First-principles data

Q: What does ωB97M-V//ωB97X-D3(BJ) give for the gas-phase dissociation NSi2H6⁺ (rearranged) → SiH3N + SiH3⁺ (parent molecule: disilylaminyl radical) (remark: not checked against measurements)?
A: The reaction energy for dissociation at 0 K is 6.31 eV.

Task: estimate the ωB97M-V//ωB97X-D3(BJ) result for the gas-phase dissociation Ru(cod)(CO)⁺ → Ru(cod) + CO⁺ (cod: 1,5-cyclooctadiene) (remark: not checked against measurements).
Answer: reaction energy for dissociation at 0 K 9.62 eV

Task: estimate the ωB97M-V//ωB97X-D3(BJ) result for the gas-phase reaction ZrHF⁻ → ZrH + F⁻ (remark: not checked against measurements; a ground state's spin is unsure).
Answer: reaction energy for dissociation at 0 K 4.30 eV

Task: estimate the ωB97M-V//ωB97X-D3(BJ) result for the gas-phase dissociation VO2Br⁺ → VOBr + O⁺ (remark: not checked against measurements; unsure, as CCSD(T) disagrees).
Answer: reaction energy for dissociation at 0 K 8.02 eV

Q: What does ωB97M-V//ωB97X-D3(BJ) give for the gas-phase dissociation GeF4(PH3)⁺ (in loosely held pieces) → GeF4 + PH3⁺ (remark: not checked against measurements)?
A: The reaction energy for dissociation at 0 K is 0.28 eV.

Task: estimate the ωB97M-V//ωB97X-D3(BJ) result for the gas-phase dissociation Hf(MeCp)2Me(OMe)⁻ → Hf(MeCp)2Me⁻ + OCH3 (remark: not checked against measurements; more diffuse functions might bind the anion more; the ion is at best metastable).
Answer: reaction energy for dissociation at 0 K 4.13 eV

Task: estimate the ωB97M-V//ωB97X-D3(BJ) result for the gas-phase dissociation BH(OEt)⁻ → BH⁻ + OEt (remark: not checked against measurements; a structure keeps a stray imaginary mode).
Answer: reaction energy for dissociation at 0 K 5.00 eV

Q: What does ωB97M-V//ωB97X-D3(BJ) give for the gas-phase dissociation BCl3(SMe2)⁺ (in loosely held pieces) → BCl2(SMe2) + Cl⁺ (remark: not checked against measurements)?
A: The reaction energy for dissociation at 0 K is 8.91 eV.

Q: What does ωB97M-V//ωB97X-D3(BJ) give for the fragmentation of gas-phase Mo(C₂H₄)(CO)₅⁺ to C₂H₄⁺ and neutral Mo(CO)₅ (remark: not checked against measurements; far from the other functionals)?
A: The reaction energy for dissociation at 0 K is 3.96 eV.

Task: estimate the ωB97M-V//ωB97X-D3(BJ) result for the gas-phase dissociation Mo(NtBu)2(OH)⁺ → Mo(NtBu)(OH) + NtBu⁺ (rearranged) (remark: not checked against measurements).
Answer: reaction energy for dissociation at 0 K 3.25 eV

Q: What does ωB97M-V//ωB97X-D3(BJ) give for the gas-phase dissociation InCl2(dmae)⁺ (rearranged) → InCl(dmae)⁺ + Cl (dmae: 2-dimethylaminoethoxo) (remark: not checked against measurements)?
A: The reaction energy for dissociation at 0 K is 1.99 eV.

Task: estimate the ωB97M-V//ωB97X-D3(BJ) result for the gas-phase dissociation MoCl5(SMe2)⁻ → MoCl4(SMe2)⁻ + Cl (remark: not checked against measurements; far from the other functionals).
Answer: reaction energy for dissociation at 0 K 2.80 eV

Q: What does ωB97M-V//ωB97X-D3(BJ) give for the gas-phase dissociation SnF2(NH2)⁻ → SnF(NH2) + F⁻ (remark: not checked against measurements)?
A: The reaction energy for dissociation at 0 K is 2.81 eV.

Q: What does ωB97M-V//ωB97X-D3(BJ) give for the gas-phase dissociation Ni(MeCp)H⁻ → NiH⁻ + MeCp (remark: not checked against measurements; the double hybrid and the other functionals disagree; a ground state's spin is unsure)?
A: The reaction energy for dissociation at 0 K is 3.52 eV.

Task: estimate the ωB97M-V//ωB97X-D3(BJ) result for the gas-phase dissociation InCl(NMe2)2⁻ → In(NMe2)2 + Cl⁻ (remark: not checked against measurements).
Answer: reaction energy for dissociation at 0 K 1.76 eV

Task: estimate the ωB97M-V//ωB97X-D3(BJ) result for the gas-phase dissociation GeMe2(iPr)⁺ → GeMe2 + iPr⁺ (remark: not checked against measurements; a structure keeps a stray imaginary mode).
Answer: reaction energy for dissociation at 0 K 2.81 eV

Q: What does ωB97M-V//ωB97X-D3(BJ) give for the gas-phase dissociation Si(SiCl3)Cl⁺ → SiCl + SiCl3⁺ (remark: not checked against measurements)?
A: The reaction energy for dissociation at 0 K is 1.88 eV.

Task: estimate the ωB97M-V//ωB97X-D3(BJ) result for the gas-phase dissociation RuO2Cl2⁻ → RuOCl2 + O⁻ (remark: not checked against measurements; unsure, as CCSD(T) disagrees; a ground state's spin is unsure).
Answer: reaction energy for dissociation at 0 K 5.58 eV

Q: What does ωB97M-V//ωB97X-D3(BJ) give for the gas-phase fragmentation pathway [MoF]⁺ → [F]⁺ + Mo (remark: not checked against measurements)?
A: The reaction energy for dissociation at 0 K is 14.43 eV.

Task: estimate the ωB97M-V//ωB97X-D3(BJ) result for the reaction P(O)H₂⁺(g) → PH₂(g) + O⁺(g) (remark: not checked against measurements).
Answer: reaction energy for dissociation at 0 K 9.51 eV

Task: estimate the ωB97M-V//ωB97X-D3(BJ) result for the gas-phase dissociation In(tBu)2⁻ → In(tBu)⁻ + tBu (remark: not checked against measurements).
Answer: reaction energy for dissociation at 0 K 1.87 eV

Q: What does ωB97M-V//ωB97X-D3(BJ) give for the gas-phase dissociation SiMe(NEt2)⁺ → Si(NEt2)⁺ + CH3 (remark: not checked against measurements)?
A: The reaction energy for dissociation at 0 K is 1.62 eV.

Q: What does ωB97M-V//ωB97X-D3(BJ) give for the W(CO)(N₂)⁻ + CO dissociation channel of gas-phase W(CO)₂(N₂)⁻ (remark: not checked against measurements; spin-contaminated)?
A: The reaction energy for dissociation at 0 K is 2.56 eV.

Task: estimate the ωB97M-V//ωB97X-D3(BJ) result for the gas-phase dissociation InMe2(tBu)⁺ → InMe(tBu)⁺ + CH3 (remark: not checked against measurements).
Answer: reaction energy for dissociation at 0 K 1.31 eV

Task: estimate the ωB97M-V//ωB97X-D3(BJ) result for the MoCl₅⁻ + AsH₃ dissociation channel of gas-phase MoCl₅(AsH₃)⁻ (remark: not checked against measurements; far from the other functionals).
Answer: reaction energy for dissociation at 0 K 0.22 eV

Q: What does ωB97M-V//ωB97X-D3(BJ) give for the gas-phase dissociation WO2Et2⁺ (rearranged) → W(O)Et2⁺ (rearranged) + O (remark: not checked against measurements)?
A: The reaction energy for dissociation at 0 K is 4.51 eV.

Q: What does ωB97M-V//ωB97X-D3(BJ) give for the gas-phase dissociation W(NH2)2⁻ → W(NH2) + NH2⁻ (remark: not checked against measurements; a ground state's spin is unsure)?
A: The reaction energy for dissociation at 0 K is 4.00 eV.

Q: What does ωB97M-V//ωB97X-D3(BJ) give for the RhF(CO)₂⁻ + CO dissociation channel of gas-phase RhF(CO)₃⁻ (remark: not checked against measurements)?
A: The reaction energy for dissociation at 0 K is 0.51 eV.

Q: What does ωB97M-V//ωB97X-D3(BJ) give for the reaction B₂(OH)₄⁺(g) → HOB(OH)B(O)OH(g) + H⁺(g) (parent molecule: tetrahydroxydiboron) (remark: not checked against measurements; the ion is at best metastable)?
A: The reaction energy for dissociation at 0 K is 8.46 eV.

Q: What does ωB97M-V//ωB97X-D3(BJ) give for the gas-phase dissociation SiMe3(Me-amd)⁺ → SiMe3⁺ + Me-amd (Me-amd: N,N'-dimethylacetamidinato) (remark: not checked against measurements)?
A: The reaction energy for dissociation at 0 K is 2.81 eV.

Task: estimate the ωB97M-V//ωB97X-D3(BJ) result for SiClBrI⁺ → SiBrI⁺ + Cl (gas phase) (remark: not checked against measurements).
Answer: reaction energy for dissociation at 0 K 4.34 eV

Task: estimate the ωB97M-V//ωB97X-D3(BJ) result for the gas-phase dissociation SiF3(NHtBu)⁺ → SiF2(NHtBu)⁺ + F (remark: not checked against measurements).
Answer: reaction energy for dissociation at 0 K 4.76 eV